Relaxed structures from a DFT study of a C vacancy near the interface of nitrided SiO2 on the polar faces of 4H-SiC

They can include metastable forms and reference structures, such as a clean host or a free molecule. Learned potentials proposed many of the starting structures, and made any amorphous part.

A periodic cell (C82H3N13O62Si122, charge -4), relaxed in r2SCAN:
282
Lattice="11.0972 0 0 -0.4268 11.089 0 -0.4669 -0.38 26.8402" pbc="T T T"
C 7.958 0.708 0.544
Si 4.897 7.841 0.492
C 6.324 6.528 0.577
C 2.008 2.042 0.723
C 0.223 7.925 0.717
C 10.099 2.935 0.81
N 5.385 9.551 0.785
N 4.976 1.369 0.926
C 1.177 5.053 0.893
N 8.354 8.795 0.871
N 2.435 10.213 0.939
N 10.524 10.961 0.896
N 7.046 3.628 0.968
N 4.14 4.277 0.981
N 9.2 5.834 1.01
C 3.32 7.279 1.031
Si 9.707 1.129 1.326
Si 10.037 9.269 1.301
Si 7.071 9.997 1.254
Si 1.571 0.287 1.377
Si 6.638 1.919 1.362
Si 3.735 2.585 1.392
Si 0.737 3.327 1.448
Si 8.726 4.149 1.44
Si 5.778 4.83 1.389
Si 7.976 7.093 1.384
Si 2.036 8.485 1.41
Si 4.115 10.714 1.384
Si 2.916 5.559 1.471
Si -0.201 6.245 1.493
C 9.66 1.142 3.219
C 6.662 1.889 3.247
C 10.104 9.232 3.214
C 7.139 10.096 3.16
C 4.145 10.636 3.242
C 1.559 0.352 3.259
C 3.676 2.554 3.279
C 0.688 3.302 3.308
C 8.763 4.106 3.305
C 5.752 4.949 3.275
C 2.756 5.465 3.334
C -0.192 6.28 3.338
C 7.872 7.103 3.261
C 1.968 8.473 3.283
Si 8.821 10.491 3.837
Si 6.243 0.14 3.86
Si 3.291 0.79 3.884
Si 0.274 1.579 3.89
Si 8.368 2.361 3.886
Si 5.368 3.149 3.886
Si 2.396 3.779 3.938
Si 10.493 4.554 3.928
Si 7.466 5.379 3.911
Si 1.541 6.765 3.918
Si 9.611 7.545 3.897
Si 6.562 8.41 3.882
Si 3.908 8.671 3.872
Si 0.724 9.703 3.89
Si 4.361 6.178 3.972
C 6.263 0.122 5.774
C 3.28 0.835 5.789
C 0.28 1.585 5.785
C 8.39 2.342 5.784
C 5.408 3.087 5.784
C 2.414 3.795 5.821
C 10.518 4.551 5.81
C 7.52 5.322 5.805
C 1.56 6.76 5.817
C 9.659 7.524 5.796
C 6.688 8.274 5.816
C 3.728 8.949 5.796
C 0.71 9.717 5.791
C 8.818 10.471 5.752
C 4.541 6.023 5.862
Si 1.566 0.346 6.403
Si 9.669 1.096 6.395
Si 6.682 1.846 6.404
Si 3.705 2.572 6.412
Si 0.707 3.313 6.414
Si 8.8 4.078 6.406
Si 5.818 4.808 6.436
Si 2.845 5.529 6.442
Si -0.154 6.289 6.415
Si 7.955 7.046 6.43
Si 2.008 8.485 6.407
Si 10.097 9.246 6.411
Si 7.115 9.982 6.41
Si 4.134 10.683 6.398
Si 4.99 7.748 6.457
C 1.568 0.354 8.29
C 9.671 1.095 8.283
C 6.687 1.851 8.304
C 3.715 2.586 8.299
C 0.712 3.323 8.298
C 8.807 4.078 8.288
C 5.833 4.804 8.332
C 2.85 5.542 8.326
C -0.154 6.293 8.302
C 7.965 7.029 8.332
C 4.984 7.757 8.35
C 1.991 8.495 8.32
C 10.1 9.248 8.313
C 7.112 9.986 8.312
C 4.128 10.708 8.313
Si -0.133 -0.116 8.945
Si 7.965 0.617 8.941
Si 4.982 1.349 8.942
Si 2.012 2.071 8.901
Si 10.078 2.829 8.882
Si 7.113 3.579 8.946
Si 1.14 5.077 8.918
Si 9.249 5.794 8.949
Si 8.394 8.762 8.948
Si 4.127 4.311 8.964
Si 6.259 6.53 8.965
Si 3.271 7.267 8.973
Si 0.279 8.012 8.955
Si 5.407 9.483 8.961
Si 2.416 10.216 8.956
C 10.079 2.834 10.737
C 7.971 0.623 10.835
C 4.984 1.359 10.838
C 2.023 2.072 10.764
C 7.124 3.59 10.842
C 1.145 5.094 10.786
C 8.398 8.774 10.848
C -0.122 -0.099 10.855
C 4.132 4.318 10.879
C 9.259 5.792 10.854
C 6.264 6.538 10.864
C 3.267 7.262 10.877
C 0.269 8.015 10.867
C 5.4 9.482 10.865
C 2.408 10.213 10.865
Si 0.717 3.326 11.204
Si 1.598 0.397 11.522
Si 9.686 1.147 11.451
Si 6.691 1.864 11.45
Si 3.682 2.579 11.484
Si 8.854 4.049 11.461
Si 5.853 4.811 11.491
Si 2.826 5.537 11.514
Si -0.129 6.273 11.511
Si 7.983 7.04 11.455
Si 4.968 7.748 11.503
Si 1.973 8.487 11.498
Si 10.108 9.272 11.485
Si 7.104 9.996 11.463
Si 4.116 10.724 11.475
C 0.725 3.302 12.936
C 9.704 1.166 13.342
C 6.664 1.874 13.326
C 7.989 7.053 13.328
C 3.675 2.606 13.392
C 8.892 4.045 13.383
C 5.897 4.822 13.415
C 4.961 7.713 13.429
C 1.954 8.485 13.398
C 10.105 9.308 13.404
C 7.106 10.003 13.359
C 4.131 10.7 13.371
C 1.591 0.413 13.497
C 2.817 5.499 13.45
C -0.133 6.244 13.466
Si 8.393 2.35 13.909
Si -0.384 4.371 13.939
Si 7.657 5.322 13.94
Si 3.68 8.978 13.928
Si 6.239 0.148 13.954
Si 3.325 0.882 13.988
Si 0.337 1.793 13.98
Si 5.402 3.118 13.995
Si 2.214 3.729 13.952
Si 9.677 7.576 13.951
Si 6.688 8.258 13.983
Si 8.806 10.554 13.96
Si 4.545 5.96 14.061
Si 1.561 6.728 14.083
Si 0.703 9.762 14.08
C 0.725 3.282 15.256
H 6.701 8.25 15.467
O 3.619 0.962 15.642
O 8.367 2.19 15.566
O 7.953 5.443 15.57
O 3.497 8.933 15.566
O 8.525 10.724 15.605
N 6.283 0.402 15.714
O 4.575 5.708 15.725
N 9.527 7.763 15.685
N 5.371 3.104 15.773
N 0.739 9.441 15.845
N 1.633 6.803 15.894
Si 7.906 0.757 16.184
Si 5.036 1.462 16.288
H 0.708 3.267 16.348
Si 2.135 8.45 16.293
Si 8.997 6.316 16.44
Si 5.018 4.505 16.73
Si -0.615 8.776 16.702
O 10.358 5.452 16.794
Si 0.622 6.276 17.204
O 6.126 5.167 17.747
O 7.926 0.885 17.771
O 3.917 3.96 17.845
O 8.225 6.791 17.759
O 0.041 7.707 17.76
O 2.596 8.491 17.832
O 9.739 9.681 17.837
O 4.882 1.522 17.92
Si 6.889 6.351 18.53
O 1.206 5.701 18.64
O 5.967 7.681 18.702
O 0.302 0.645 18.782
Si 3.997 2.615 18.75
O 2.503 2.041 18.984
Si 10.015 10.484 19.199
Si 7.643 0.421 19.271
O 6.06 10.362 19.337
Si 2.491 8.909 19.364
O 2.112 10.482 19.433
Si 1.715 0.782 19.565
Si 5.564 8.855 19.745
O 9.028 -0.191 19.8
O 7.471 5.818 19.939
Si 0.718 6.431 20.042
O 3.973 8.818 19.998
O 7.454 1.789 20.11
O 10.179 6.246 20.116
O 1.456 7.9 20.109
O 4.629 2.835 20.217
O -0.374 9.836 20.548
Si 8.841 5.566 20.768
O 8.977 3.933 20.906
O 6.258 8.454 21.136
O 1.343 0.936 21.15
Si 7.952 2.742 21.337
O 1.237 5.747 21.419
Si 5.173 2.659 21.726
Si 0.19 10.715 21.815
O 6.583 3.447 21.855
O 5.566 1.12 22.095
O 8.634 6.251 22.201
O 7.614 10.391 22.163
O 8.649 1.824 22.479
Si 6.601 9.184 22.519
O 1.293 9.973 22.738
O 10.515 0.038 22.788
O 4.053 3.112 22.775
Si 8.954 0.319 23.015
Si 1.287 5.802 23.037
O 5.305 9.857 23.219
O 4.649 7.04 23.422
Si 5.32 0.311 23.478
O 1.922 4.404 23.48
Si 7.786 6.605 23.521
O 7.288 8.143 23.495
O 3.734 0.403 23.675
O 6.574 5.573 23.683
O -0.15 5.982 23.713
O 2.12 7.028 23.658
Si 3.243 3.693 24.052
Si 2.134 10.459 24.051
Si 3.436 7.705 24.268
O 8.587 -0.006 24.567
O 2.927 9.185 24.629
Si 5.3 5.98 24.66
O 6.14 0.896 24.753
O 4.232 4.731 24.767
O 8.726 6.645 24.812
O 1.612 0.147 25.089
O 2.643 2.575 25.059
Si 10.155 6.026 25.13
O -0.046 2.14 25.213
O 8.283 2.344 25.325
Si 7.589 0.864 25.542
O 9.929 4.448 25.467
O 4.263 7.26 25.634
Si 1.445 1.661 25.702
Si 9.732 2.89 25.849
O 6.242 5.889 26.035
O -0.179 7.079 26.128
H 0.761 4.68 26.644

A periodic cell (C82H3N13O62Si122, charge -3, net moment 1 μB), relaxed in r2SCAN:
282
Lattice="11.0972 0 0 -0.4268 11.089 0 -0.4669 -0.38 26.8402" pbc="T T T"
C 7.965 0.684 0.549
Si 4.899 7.829 0.494
C 6.331 6.51 0.588
C 2.021 2.036 0.723
C 0.223 7.918 0.719
C 10.119 2.915 0.811
N 5.375 9.543 0.801
N 4.983 1.363 0.933
C 1.2 5.047 0.902
N 8.355 8.775 0.875
N 2.436 10.215 0.946
N 10.53 10.949 0.897
N 7.073 3.598 0.962
N 4.159 4.274 0.98
N 9.222 5.811 1.009
C 3.31 7.284 1.007
Si 9.713 1.11 1.324
Si 10.035 9.259 1.296
Si 7.064 9.967 1.263
Si 1.57 0.288 1.374
Si 6.653 1.895 1.36
Si 3.744 2.587 1.387
Si 0.756 3.321 1.448
Si 8.749 4.126 1.434
Si 5.805 4.797 1.385
Si 7.992 7.067 1.38
Si 2.036 8.486 1.396
Si 4.113 10.718 1.377
Si 2.942 5.569 1.467
Si -0.182 6.233 1.491
C 9.655 1.113 3.222
C 6.679 1.845 3.249
C 10.091 9.225 3.213
C 7.085 10.01 3.174
C 1.55 0.361 3.261
C 3.682 2.574 3.277
C 0.719 3.313 3.311
C 8.801 4.075 3.302
C 5.817 4.847 3.271
C 2.849 5.532 3.341
C -0.151 6.275 3.339
C 7.927 7.052 3.259
C 1.941 8.502 3.288
C 4.114 10.699 3.253
Si 8.787 10.456 3.834
Si 6.239 0.114 3.869
Si 3.268 0.838 3.892
Si 0.272 1.587 3.889
Si 8.376 2.339 3.886
Si 5.393 3.107 3.883
Si 2.433 3.824 3.933
Si 10.518 4.549 3.926
Si 7.509 5.331 3.9
Si 4.559 6.165 3.93
Si 1.575 6.778 3.922
Si 9.636 7.526 3.896
Si 6.528 8.243 3.859
Si 3.749 8.899 3.902
Si 0.692 9.721 3.895
C 6.243 0.125 5.782
C 3.262 0.859 5.795
C 0.269 1.593 5.787
C 8.383 2.34 5.786
C 5.404 3.089 5.785
C 2.415 3.814 5.819
C 10.518 4.556 5.811
C 7.524 5.314 5.798
C 4.547 6.046 5.839
C 1.557 6.779 5.821
C 9.65 7.525 5.795
C 6.654 8.265 5.795
C 3.676 8.997 5.829
C 0.685 9.731 5.796
C 8.797 10.466 5.752
Si 1.552 0.359 6.406
Si 9.658 1.095 6.391
Si 6.674 1.849 6.406
Si 3.7 2.589 6.412
Si 0.706 3.322 6.412
Si 8.8 4.076 6.403
Si 5.818 4.817 6.423
Si 2.848 5.548 6.426
Si -0.158 6.295 6.412
Si 7.94 7.041 6.414
Si 4.959 7.77 6.442
Si 1.976 8.506 6.43
Si 10.078 9.247 6.41
Si 7.091 9.978 6.398
Si 4.109 10.714 6.42
C 1.559 0.361 8.293
C 9.662 1.096 8.28
C 6.679 1.856 8.307
C 3.708 2.596 8.301
C 0.707 3.329 8.298
C 8.802 4.08 8.287
C 5.825 4.812 8.324
C 2.847 5.553 8.317
C -0.162 6.299 8.301
C 7.954 7.034 8.322
C 4.966 7.769 8.34
C 1.973 8.503 8.337
C 10.087 9.252 8.314
C 7.098 9.986 8.305
C 4.115 10.724 8.327
Si -0.142 -0.112 8.942
Si 7.957 0.619 8.932
Si 4.973 1.361 8.947
Si 2.007 2.078 8.9
Si 10.071 2.832 8.877
Si 7.106 3.585 8.94
Si 1.135 5.084 8.909
Si 9.241 5.798 8.94
Si 8.382 8.764 8.942
Si 4.12 4.321 8.958
Si 6.246 6.539 8.954
Si 3.259 7.273 8.969
Si 0.263 8.015 8.959
Si 5.394 9.49 8.956
Si 2.405 10.226 8.961
C 10.07 2.835 10.732
C 7.963 0.626 10.831
C 4.973 1.366 10.844
C 2.02 2.074 10.766
C 7.118 3.594 10.84
C 1.141 5.097 10.779
C 9.25 5.797 10.849
C 8.391 8.776 10.845
C -0.129 -0.097 10.852
C 4.126 4.325 10.874
C 6.256 6.542 10.857
C 3.257 7.268 10.876
C 0.257 8.016 10.871
C 5.392 9.484 10.861
C 2.401 10.222 10.872
Si 0.71 3.328 11.2
Si 9.682 1.147 11.446
Si 6.681 1.868 11.447
Si 7.972 7.044 11.449
Si 1.582 0.401 11.521
Si 3.677 2.592 11.482
Si 8.848 4.056 11.453
Si 5.846 4.817 11.487
Si 2.821 5.54 11.509
Si -0.137 6.273 11.505
Si 4.963 7.751 11.499
Si 1.964 8.493 11.496
Si 10.099 9.281 11.482
Si 7.097 9.999 11.46
Si 4.113 10.728 11.472
C 0.716 3.307 12.932
C 9.693 1.171 13.335
C 6.66 1.882 13.322
C 7.985 7.058 13.322
C 3.671 2.613 13.392
C 8.885 4.05 13.375
C 5.891 4.831 13.412
C 2.811 5.508 13.444
C 4.954 7.722 13.427
C 1.949 8.49 13.392
C 10.098 9.315 13.401
C 7.096 10.008 13.354
C 4.123 10.71 13.367
C 1.585 0.418 13.496
C -0.141 6.253 13.461
Si 8.387 2.355 13.916
Si 2.202 3.738 13.947
Si -0.389 4.379 13.935
Si 7.653 5.328 13.94
Si 3.671 8.986 13.932
Si 6.236 0.158 13.953
Si 3.317 0.889 14.001
Si 0.33 1.805 13.987
Si 5.4 3.126 13.996
Si 9.67 7.584 13.961
Si 6.683 8.265 13.979
Si 8.793 10.56 13.953
Si 4.537 5.966 14.062
Si 1.556 6.736 14.089
Si 0.702 9.763 14.079
C 0.725 3.311 15.254
H 6.697 8.258 15.463
O 3.621 0.97 15.644
O 8.365 2.194 15.567
O 7.955 5.452 15.565
O 3.487 8.946 15.564
O 8.525 10.73 15.596
N 6.281 0.409 15.707
O 4.567 5.706 15.718
N 9.516 7.774 15.685
N 5.368 3.11 15.77
N 0.732 9.446 15.838
N 1.63 6.812 15.889
Si 7.905 0.759 16.188
Si 5.037 1.47 16.296
H 0.711 3.301 16.345
Si 2.129 8.459 16.298
Si 8.994 6.325 16.446
Si 5.016 4.509 16.735
Si -0.621 8.786 16.705
O 10.358 5.46 16.781
Si 0.621 6.281 17.207
O 6.131 5.174 17.737
O 7.92 0.877 17.771
O 3.921 3.961 17.848
O 8.223 6.797 17.761
O 0.039 7.714 17.753
O 2.594 8.491 17.832
O 9.739 9.694 17.836
O 4.888 1.528 17.922
Si 6.89 6.351 18.538
O 1.206 5.705 18.637
O 5.966 7.678 18.707
O 0.306 0.651 18.786
Si 4.001 2.619 18.76
O 2.509 2.042 18.986
Si 10.019 10.49 19.205
Si 7.642 0.417 19.278
O 6.06 10.359 19.342
Si 2.492 8.909 19.368
O 2.114 10.482 19.426
Si 1.72 0.783 19.57
O 9.03 -0.191 19.801
Si 5.565 8.851 19.753
O 7.477 5.809 19.939
Si 0.722 6.428 20.048
O 3.972 8.815 20
O 7.456 1.789 20.11
O 10.184 6.24 20.117
O 1.455 7.899 20.106
O 4.638 2.836 20.222
O -0.369 9.836 20.548
Si 8.848 5.557 20.772
O 8.987 3.925 20.907
O 6.26 8.445 21.14
O 1.354 0.931 21.156
Si 7.96 2.736 21.34
O 1.246 5.746 21.423
Si 5.185 2.657 21.732
Si 0.2 10.71 21.818
O 6.594 3.444 21.86
O 5.577 1.117 22.099
O 8.639 6.24 22.204
O 7.628 10.374 22.163
O 8.654 1.812 22.48
Si 6.61 9.173 22.523
O 1.302 9.963 22.739
O 10.525 0.033 22.793
O 4.065 3.109 22.78
Si 8.962 0.307 23.014
Si 1.297 5.794 23.042
O 5.316 9.851 23.223
O 4.657 7.024 23.424
Si 5.328 0.304 23.479
O 1.927 4.393 23.482
Si 7.793 6.593 23.526
O 7.292 8.13 23.501
O 3.741 0.395 23.674
O 6.585 5.559 23.694
O -0.142 5.975 23.717
O 2.13 7.015 23.672
Si 2.145 10.447 24.05
Si 3.251 3.688 24.055
Si 3.45 7.695 24.271
O 8.593 -0.02 24.567
O 2.941 9.176 24.632
Si 5.309 5.968 24.666
O 6.144 0.886 24.761
O 4.234 4.726 24.778
O 8.732 6.629 24.82
O 1.627 0.133 25.095
O 2.656 2.567 25.064
Si 10.162 6.014 25.132
O -0.033 2.126 25.213
O 8.294 2.328 25.334
Si 7.596 0.849 25.539
O 9.948 4.435 25.476
O 4.291 7.26 25.637
Si 1.459 1.65 25.697
Si 9.746 2.875 25.846
O 6.249 5.862 26.048
O -0.174 7.069 26.136
H 0.791 4.678 26.653

A periodic cell (C82H3N13O62Si122, charge -2), relaxed in r2SCAN:
282
Lattice="11.0972 0 0 -0.4268 11.089 0 -0.4669 -0.38 26.8402" pbc="T T T"
C 7.958 0.709 0.548
Si 4.897 7.839 0.487
C 6.324 6.528 0.576
C 2.008 2.04 0.727
C 0.225 7.925 0.719
C 10.1 2.936 0.813
N 5.388 9.55 0.79
N 4.976 1.367 0.935
C 1.179 5.054 0.9
N 8.355 8.795 0.878
N 2.437 10.212 0.949
N 10.525 10.962 0.901
N 7.046 3.627 0.977
N 4.139 4.276 0.989
N 9.199 5.836 1.02
C 3.332 7.281 1.063
Si 7.072 9.997 1.25
Si 9.708 1.128 1.322
Si 10.039 9.27 1.294
Si 1.57 0.287 1.373
Si 6.637 1.918 1.358
Si 3.732 2.583 1.388
Si 0.739 3.325 1.448
Si 8.726 4.15 1.437
Si 5.777 4.832 1.383
Si 7.971 7.094 1.378
Si 2.039 8.485 1.414
Si 4.119 10.711 1.381
Si 2.918 5.556 1.474
Si -0.2 6.245 1.49
C 9.661 1.141 3.224
C 10.105 9.232 3.217
C 7.139 10.097 3.166
C 4.147 10.628 3.247
C 1.558 0.35 3.263
C 6.661 1.891 3.25
C 3.675 2.551 3.282
C 0.686 3.301 3.313
C 8.762 4.107 3.309
C 5.748 4.956 3.278
C 2.751 5.46 3.344
C -0.194 6.281 3.341
C 7.866 7.104 3.264
C 1.973 8.472 3.293
Si 8.821 10.491 3.833
Si 6.242 0.142 3.858
Si 3.291 0.786 3.882
Si 0.273 1.581 3.887
Si 8.366 2.362 3.885
Si 5.366 3.15 3.882
Si 2.392 3.774 3.937
Si 10.491 4.553 3.926
Si 7.464 5.38 3.907
Si 1.537 6.765 3.918
Si 9.609 7.545 3.895
Si 6.56 8.418 3.878
Si 3.909 8.665 3.867
Si 0.725 9.701 3.889
Si 4.352 6.178 3.968
C 6.259 0.125 5.78
C 3.276 0.835 5.792
C 0.276 1.585 5.791
C 8.385 2.343 5.789
C 5.403 3.089 5.787
C 2.409 3.794 5.828
C 10.514 4.552 5.815
C 7.516 5.324 5.808
C 1.555 6.762 5.822
C 9.654 7.525 5.798
C 6.684 8.278 5.823
C 3.723 8.95 5.8
C 0.705 9.717 5.797
C 8.813 10.471 5.757
C 4.538 6.026 5.865
Si 1.564 0.346 6.396
Si 9.663 1.097 6.388
Si 6.677 1.847 6.4
Si 3.702 2.571 6.404
Si 0.702 3.313 6.414
Si 8.795 4.08 6.399
Si 5.815 4.809 6.429
Si 2.841 5.531 6.434
Si -0.158 6.291 6.407
Si 7.952 7.048 6.422
Si 2.005 8.486 6.404
Si 10.093 9.245 6.405
Si 7.11 9.986 6.41
Si 4.13 10.684 6.391
Si 4.983 7.752 6.453
C 1.567 0.352 8.291
C 9.667 1.093 8.283
C 6.684 1.85 8.31
C 3.714 2.584 8.3
C 0.709 3.322 8.308
C 8.802 4.078 8.289
C 5.83 4.804 8.334
C 2.848 5.542 8.324
C -0.159 6.295 8.3
C 7.962 7.029 8.333
C 1.99 8.494 8.331
C 10.097 9.247 8.316
C 7.108 9.988 8.32
C 4.124 10.708 8.316
C 4.979 7.756 8.354
Si -0.136 -0.118 8.93
Si 7.965 0.619 8.935
Si 4.978 1.348 8.935
Si 2.015 2.066 8.889
Si 10.069 2.827 8.87
Si 7.109 3.578 8.939
Si 1.137 5.082 8.9
Si 9.246 5.793 8.938
Si 0.275 8.01 8.948
Si 8.391 8.76 8.943
Si 2.415 10.218 8.949
Si 4.124 4.311 8.952
Si 6.256 6.529 8.96
Si 3.268 7.263 8.965
Si 5.403 9.481 8.953
C 10.068 2.827 10.729
C -0.126 -0.106 10.849
C 7.971 0.626 10.844
C 4.977 1.356 10.845
C 2.028 2.06 10.761
C 7.122 3.586 10.846
C 1.145 5.097 10.771
C 8.397 8.77 10.85
C 4.131 4.317 10.875
C 9.255 5.791 10.852
C 6.262 6.533 10.864
C 3.262 7.26 10.884
C 0.263 8.008 10.873
C 5.398 9.476 10.865
C 2.409 10.219 10.877
Si 0.715 3.325 11.161
Si 9.693 1.135 11.44
Si 6.683 1.863 11.448
Si 8.849 4.055 11.445
Si 7.975 7.038 11.45
Si 1.575 0.386 11.502
Si 3.69 2.59 11.469
Si 5.851 4.811 11.489
Si 2.828 5.531 11.5
Si -0.137 6.268 11.497
Si 4.971 7.743 11.502
Si 1.968 8.487 11.495
Si 10.102 9.272 11.479
Si 7.103 9.991 11.463
Si 4.124 10.718 11.469
C 0.722 3.321 12.891
C 9.713 1.164 13.347
C 6.67 1.878 13.325
C 7.988 7.052 13.323
C 3.677 2.605 13.389
C 8.89 4.044 13.371
C 5.895 4.827 13.414
C 4.956 7.719 13.433
C 1.955 8.483 13.389
C 10.1 9.307 13.398
C 7.097 10.004 13.358
C 4.123 10.71 13.368
C 1.58 0.413 13.508
C 2.814 5.497 13.452
C -0.137 6.248 13.465
Si 0.345 1.832 13.912
Si 8.394 2.353 13.932
Si 2.2 3.73 13.906
Si -0.386 4.376 13.913
Si 7.657 5.325 13.942
Si 3.673 8.982 13.939
Si 6.241 0.155 13.959
Si 3.322 0.884 14.022
Si 5.412 3.124 14.002
Si 9.668 7.579 13.969
Si 6.687 8.259 13.986
Si 8.792 10.548 13.953
Si 4.544 5.962 14.069
Si 1.559 6.733 14.101
Si 0.704 9.744 14.078
C 0.719 3.293 15.213
H 6.702 8.252 15.469
O 8.379 2.189 15.576
O 7.968 5.442 15.561
O 3.481 8.957 15.566
O 8.544 10.733 15.594
N 6.289 0.408 15.71
O 3.629 0.971 15.653
O 4.56 5.693 15.718
N 9.509 7.772 15.685
N 5.372 3.108 15.77
N 0.723 9.444 15.833
N 1.636 6.815 15.889
Si 7.915 0.752 16.2
Si 5.049 1.47 16.31
H 0.703 3.269 16.302
Si 2.125 8.464 16.307
Si 9 6.318 16.449
Si 5.023 4.507 16.746
O 10.375 5.454 16.745
Si -0.63 8.783 16.711
Si 0.625 6.279 17.209
O 6.136 5.178 17.734
O 0.034 7.708 17.746
O 7.924 0.872 17.777
O 3.921 3.955 17.844
O 8.236 6.78 17.766
O 2.585 8.496 17.835
O 9.733 9.69 17.837
O 4.898 1.531 17.929
Si 6.896 6.353 18.547
O 1.204 5.699 18.632
O 5.98 7.685 18.701
O 0.312 0.639 18.773
Si 4 2.617 18.769
O 2.509 2.034 18.975
Si 10.02 10.487 19.21
Si 7.643 0.418 19.291
O 6.059 10.361 19.341
Si 2.492 8.907 19.379
O 2.12 10.48 19.435
Si 1.72 0.779 19.572
O 9.033 -0.19 19.804
Si 5.569 8.852 19.755
O 7.476 5.81 19.946
O 3.977 8.804 19.994
O 7.458 1.794 20.111
O 10.182 6.237 20.109
Si 0.72 6.42 20.052
O 1.453 7.89 20.103
O 4.633 2.843 20.226
O -0.365 9.834 20.548
Si 8.848 5.56 20.78
O 8.985 3.93 20.912
O 6.263 8.449 21.141
O 1.344 0.936 21.151
Si 7.957 2.742 21.346
O 1.242 5.731 21.419
Si 5.18 2.661 21.739
Si 0.195 10.713 21.821
O 6.589 3.449 21.861
O 5.57 1.121 22.097
O 8.645 6.255 22.205
O 7.615 10.389 22.165
O 8.652 1.821 22.485
Si 6.604 9.182 22.526
O 1.3 9.972 22.739
O 10.518 0.034 22.79
O 4.056 3.112 22.781
Si 8.957 0.315 23.017
Si 1.298 5.798 23.039
O 5.306 9.855 23.221
O 4.666 7.042 23.436
Si 5.32 0.309 23.479
O 1.927 4.403 23.495
Si 7.795 6.607 23.527
O 7.292 8.143 23.503
O 2.135 7.03 23.639
O 3.735 0.404 23.678
O 6.59 5.567 23.688
O -0.138 5.985 23.717
Si 3.25 3.691 24.061
Si 2.138 10.457 24.053
Si 3.443 7.706 24.268
O 8.591 -0.006 24.572
O 2.931 9.184 24.636
Si 5.31 5.972 24.655
O 6.138 0.893 24.759
O 4.245 4.725 24.777
O 8.735 6.649 24.82
O 1.616 0.142 25.096
O 2.651 2.574 25.073
Si 10.163 6.029 25.128
O -0.043 2.142 25.221
O 8.281 2.347 25.333
Si 7.589 0.866 25.535
O 9.935 4.453 25.48
O 4.245 7.252 25.646
Si 1.449 1.659 25.698
Si 9.733 2.893 25.845
O 6.248 5.898 26.038
O -0.168 7.076 26.138
H 0.762 4.679 26.651
